According to PBE+U, Mn6BaNa2O14 (space group C2, monoclinic) has a formation energy per atom of -1.90 eV atom⁻¹.

At the SevenNet-l3i5 (machine-learned potential) level, cubic double perovskite lead scandium tantalate shows a formation energy per atom of -2.35 eV atom⁻¹.

According to r2SCAN+D3(BJ), Cd6Se5Te (space group R3, rhombohedral) (remark: doubtful: it includes the strain energy of another functional's geometry) has a formation energy per atom of -0.68 eV atom⁻¹.

At the SevenNet-l3i5 (machine-learned potential) level, Al2ScYO6 (space group I-42m, tetragonal) shows a formation energy per atom of -3.17 eV atom⁻¹.

According to DFT-PBE, Ga4In4ScY3N12 (space group P3m1, trigonal) (remark: doubtful: it includes the strain energy of another functional's geometry) has a formation energy per atom of -0.41 eV atom⁻¹.

At the PET-OMAD-S (machine-learned potential) level, Nb2Si3C5 (space group R3m, rhombohedral) shows a formation energy per atom of 0.05 eV atom⁻¹.

According to DFT-PBE, V2Hf3N5 (space group Immm, orthorhombic) has a formation energy per atom of -1.40 eV atom⁻¹.

According to DFT-PBEsol, SnHfO4 (space group I41md, tetragonal) (remark: doubtful: it includes the strain energy of another functional's geometry) has a formation energy per atom of -2.60 eV atom⁻¹.